Calculated properties

1. V2AlC/BeTe(001) metal-semiconductor junction: r2SCAN with HSE06 band edges (remark: this method failed its lab check) electron injection barrier 1.82 eV, hole injection barrier 0.59 eV
2. C54-TiSi2(010) contact on Si(001) with Ni_Ti at the interface, 1.35 × 10¹⁴ atoms per square centimeter: HSE06 (remark: another sort of site lies lower; an idealized interface; the same calculation in r2SCAN failed its lab check) n-type SBH 0.51 eV, valence-band Schottky barrier 0.64 eV
3. a-Si0.7Ba0.3O1.7 on a GaN substrate: r2SCAN with hybrid band edges (remark: a learned potential made the glass; this method failed a lab check: barrier for electrons) conduction band offset ΔE_c (positive if lower in GaN) 2.881 eV
4. Sn in place of Si at the interface of C49-TiSi2(021) on Si(110), 1.19×10¹⁴ per cm²: r²SCAN (remark: an idealized interface; this method failed its lab check) n-type SBH 0.38 eV, valence-band Schottky barrier 0.40 eV
5. ScPd2Ga/4H-SiC(000-1) metal-semiconductor junction: r2SCAN with HSE06 band edges (remark: this method failed its lab check) electron injection barrier 1.81 eV, hole injection barrier 1.32 eV
6. RhSi/Si(111) metal-semiconductor junction, with segregated Te: r2SCAN with HSE06 band edges (remark: this method failed its lab check) electron injection barrier 0.24 eV, hole injection barrier 0.88 eV
7. NbB on ZnO(000-1): r2SCAN with HSE06 band edges (remark: this method failed its lab check) electron injection barrier 0.08 eV, hole injection barrier 2.42 eV
8. film of Ru(0001) on calcite-structured CaCO3(10−14): r2SCAN+rVV10 with HSE06 band edges electron injection barrier 3.61 eV
9. Pb(111) on MgF2(110) (rutile structure): r2SCAN+rVV10 with HSE06 band edges electron injection barrier 2.28 eV
10. Ac(110) contact to MgSiAs2(101): r2SCAN+rVV10 with HSE06 band edges (remark: this method failed a lab check: a barrier's change between two metals on one substrate) electron injection barrier 0.34 eV, hole injection barrier 1.42 eV
11. amorphous Zr0.7Y0.3O1.85 on 4H-SiC: r2SCAN with hybrid band edges (remark: a learned potential made the glass; this method failed a lab check: barrier for electrons) conduction band offset ΔE_c (positive if lower in 4H-SiC) 0.387 eV
12. a-Al0.9Ca0.1O1.45 on a GaN substrate: r2SCAN with hybrid band edges (remark: a learned potential made the glass; this method failed a lab check: barrier for electrons) conduction band offset ΔE_c (positive if lower in GaN) 2.231 eV